Calculations on an O monovacancy in Y3O4Br in Cmcm (site 4c at 0 0.57 0.25) with r²SCAN with HSE06 band edges yield a (2+/+) level relative to the valence band maximum of 2.90 eV, a (2+/+) level's depth below the conduction band minimum of 2.88 eV, a (+/0) level relative to the valence band maximum of 4.27 eV, a (+/0) level's depth below the conduction band minimum of 1.51 eV, a (0/-) level relative to the valence band maximum of 5.71 eV and a (0/-) level's depth below the conduction band minimum of 0.06 eV.
Calculations on Li replacing Cd in AgCuCdSiSe4 in I-4 (in the growth that favours it most) with r²SCAN with HSE06 band edges yield a defect formation energy at mid-gap of 0.17 eV.
Calculations on a native F interstitial in RbNa2TmF6 in R3 (in the growth that favours it most) with r²SCAN with HSE06 band edges yield a defect formation energy at mid-gap of -0.84 eV.
Calculations on the (010) surface of In3PS3 in Pmn21 (ending in InS over S, InS and InP, from the bulk band edges) with HSE yield a VBM depth below vacuum of 7.0 eV.
Calculations on the Ti7TaC8 (100) surface in Fm-3m (Ti3TaC4-terminated, with Ti4C4 beneath) with r²SCAN yield a WF of 4.2 eV.
Calculations on Fe replacing Zn in ordered Cd0.5Zn0.5SiP2 in I-4 with r²SCAN with HSE06 band edges yield a (+/0) level relative to the valence band maximum of 0.43 eV, a (+/0) level's depth below the conduction band minimum of 1.71 eV, a (0/-) level relative to the valence band maximum of 1.46 eV and a (0/-) level's depth below the conduction band minimum of 0.68 eV.
Calculations on GdScCl6 in C2 with r²SCAN+rVV10 yield a M_tot (monolayer) of 7 μB per formula unit, an out-of-plane distance between a layer's outermost nuclei of 2.89 Å, a layer-to-layer distance in the crystal of 5.88 Å and a nearest atom-pair distance across the interlayer gap of 3.59 Å.
Calculations on the AgVP2Se6 (001) surface in P1 (terminated by 3 Se, with P beneath, from the bulk band edges) with r²SCAN+rVV10 yield an electron affinity χ of 5.0 eV.
With r²SCAN+rVV10 with HSE06 band edges, we obtain for a Te monovacancy in ordered CdTe0.25Se0.25S0.5 in I-42m (remark: further charges may be stable) a (2+/0) level relative to the valence band maximum of 0.89 eV and a (2+/0) level's depth below the conduction band minimum of 0.70 eV.
With HSE, we obtain for interstitial Ti in B-tantalum pentoxide in C2/c (remark: further charges may be stable) a (+/0) level relative to the valence band maximum of 4.31 eV and a (+/0) level's depth below the conduction band minimum of 0.39 eV.
Calculations on a (130)-oriented surface of strontium scandate (SrSc2O4) in Cmcm (SrO-terminated, with 2 O beneath, from the bulk band edges) with HSE yield a VBM depth below vacuum of 5.5 eV.
With r²SCAN, we obtain for the Si–Cl complex (Si_Zr–Cl_O) in m-zirconia (remark: some electrons of Si_Zr(-2) may be the host's own) an association energy (Cl_O^+ + Si_Zr^2- -> (Cl_O–Si_Zr)^-, energy released on pairing) of 1.44 eV.
Calculations on a self-trapped hole in ottemannite Sn2S3 in Pnma with r²SCAN+rVV10 (remark: no self-trapped carrier was found) yield a trapping energy of 0.00 eV.
Calculations on the D022 tantalum trialuminide (001) surface in I4/mmm (TaAl-terminated, with 2 Al beneath and, on the other side, terminated by 2 Al, with TaAl beneath) with r²SCAN yield an average surface formation energy of 2.22 J m⁻² and a directionally averaged mean tensile surface stress f of 2.1 N/m.
Calculations on a B antisite on the Al site in huntite-type holmium aluminum borate with HSE (remark: 4f levels left out) yield a (0/2-) level relative to the valence band maximum of 5.94 eV and a (0/2-) level's depth below the conduction band minimum of 1.59 eV.
With r²SCAN+rVV10, we obtain for C5H3CoN8NaO2 in C2/c a ΔE_hull of 310 meV/atom, a crystal binding energy relative to isolated atoms of 4.93 eV/atom and a density of 2.08 g/cm^3.
With r²SCAN, we obtain for the β-zinc oxalate (010) surface (terminated by 2 O, with C beneath, from the bulk band edges) an electron affinity χ of 4.3 eV.
Calculations on N on S's site in Y4Si2O7S3 in I41/amd (site 16f at 0.35 0 0, in the growth that favours it most) with r²SCAN with HSE06 band edges yield a defect formation energy at mid-gap of 2.92 eV.
With r²SCAN, we obtain for the BaMgSi (001) surface in Pnma (Ba-terminated, with Si beneath) (remark: The ionisation energy lies outside the usual range, so it may be wrong) an outward relaxation of surface Ba atoms relative to the slab center of -0.20 Å.
With r²SCAN with HSE06 band edges, we obtain for Be replacing B in K2Zr(BO3)2 in R-3m (remark: further charges may be stable) an emission linewidth at 300 K for electron capture by the 0 charge state of 0.79 eV.
With HSE, we obtain for Be replacing Si in 3C-silicon carbide in F-43m (remark: further charges may be stable) an E_ZPL (hole capture, initial charge -2) of 1.28 eV, a Franck–Condon shift for hole capture at charge -2 of 0.43 eV, a mean phonon energy of the q → q + 1 hole-capture transition with q = -2 of 50 meV, a HR factor S, lower limit (h⁺ capture, charge state -2) of 8.6, a classical NMP hole-capture barrier (initial charge state -2) of 0.41 eV and an Eem (radiative h⁺ capture, initial charge -2) of 0.84 eV.
Calculations on the (310) surface of MgCd2S3 in Cmc21 (ending in MgCd2S3 over MgCd2S3, from the bulk band edges) with HSE yield an electron affinity χ of 4.0 eV.
With r²SCAN, we obtain for the Al2(CN2)3 (10-11) surface in R-3c (N-terminated, with CN beneath) an E_surf of 0.7 J m⁻².
Calculations on the (100) surface of Ba2ScO3F in I4mm (ending in Ba2ScO3F over Ba2ScO3F) with r²SCAN yield an E_surf of 0.9 J m⁻².
With r²SCAN+rVV10, we obtain for the Ca4Sb2S (001) surface in I-42d (terminated by a half-occupied layer of S, with 2 Ca beneath, from the bulk band edges) a VBM depth below vacuum of 3.7 eV.
With r²SCAN+U+rVV10, we obtain for Ni2CoCl6 in C2/m a net magnetization of 0.0 Bohr magnetons per atom.
Calculations on the ZrMn6Sn6 (0001) surface in P6/mmm (terminated by 2 Sn, with Sn beneath) with r²SCAN yield a WF of 4.5 eV.
With r²SCAN, we obtain for a dilute Si impurity in DyNi2Ga3 in P6/mmm (remark: it replaces Ga) a dissolution energy at saturation of 0.55 eV and a volume change of the host lattice of -2.8 Å³ per solute atom.
Calculations on Al replacing Zr in Ba2Zr7O16 in R-3 (site 18f at 0.0 0.37 0.88) with r²SCAN with HSE06 band edges (remark: further charges may be stable) yield an emission linewidth at 300 K for electron capture by the 0 charge state of 0.84 eV.
Calculations on interstitial P in rutile titanium dioxide in P4_2/mnm with HSE yield a (5+/4+) level relative to the valence band maximum of 3.08 eV and a (5+/4+) level's depth below the conduction band minimum of 0.32 eV.
Calculations on a Si monovacancy in wurtzite-derived beryllium silicon nitride (in the growth that favours it most) with r²SCAN with HSE06 band edges yield a defect formation energy at mid-gap of 7.47 eV.
With r²SCAN on a learned potential's paths, we obtain for Cu vacancy diffusion in Cu3Sn in P6_3/mmc (path: the easiest) a diffusion barrier of 0.52 eV.